Computed values

1. Cd$_{6}$SnSiNF in F$\bar{4}$3m, cubic: PET-MAD-S 1.6 (machine-learned potential) E$_{form}$ 0.13 eV/atom
2. Mn$_{5}$Ni in Amm2, orthorhombic: r2SCAN (remark: doubtful: a missing or small moment may come from starting with too little spin, or none) E$_{form}$ 0.44 eV/atom
3. Li$_{2}$ReI$_{6}$ in P$\bar{3}$1m, trigonal: r2SCAN (remark: not the ground state; doubtful: it includes the strain energy of another functional's geometry) E$_{form}$ -0.81 eV/atom
4. HfTe in P$\bar{6}$m2, hexagonal: PBEsol E$_{form}$ -0.75 eV/atom
5. SnZnS$_{2}$ in P6$_{3}$mc, hexagonal: rev-vdW-DF2 E$_{form}$ -0.56 eV/atom
6. Ru$_{3}$Ni$_{2}$Cu in P3m1, trigonal: TM (remark: doubtful: it includes the strain energy of another functional's geometry) E$_{form}$ 0.15 eV/atom
7. NbMo3C4 in Fmm2: r2SCAN+rVV10 (remark: doubtful: it includes the strain energy of another functional's geometry) E$_{form}$ -0.23 eV/atom
8. C$_{12}$H$_{4}$N$_{2}$Se$_{2}$ in P$\bar{1}$, triclinic: rVV10 E$_{form}$ 0.22 eV/atom
9. Ba$_{4}$SiGe$_{3}$ in Cm, monoclinic: HSE06 E$_{form}$ -0.61 eV/atom
10. CsMg$_{2}$Cd$_{2}$As$_{3}$ in P$\bar{4}$m2, tetragonal: PBEsol E$_{form}$ -0.46 eV/atom
11. SnZn$_{4}$Se$_{5}$ in I$\bar{4}$m2, tetragonal: PBEsol E$_{form}$ -0.52 eV/atom
12. Ba$_{4}$PtP in P2/m, monoclinic: r2SCAN E$_{form}$ -0.85 eV/atom
13. Zn$_{4}$HgS$_{2}$Te$_{3}$ in Cm, monoclinic: PBEsol E$_{form}$ -0.44 eV/atom
14. In6GaAs7 in R3: GAM E$_{form}$ -0.14 eV/atom
15. Ti-Mo-Ir-Ag compound TiMoIr₄Ag₂ in P4̄m2: HSE06 E$_{form}$ -0.01 eV/atom
16. V2Fe2PtNi3 in I4mm: LDA (remark: doubtful: it includes the strain energy of another functional's geometry) E$_{form}$ -0.18 eV/atom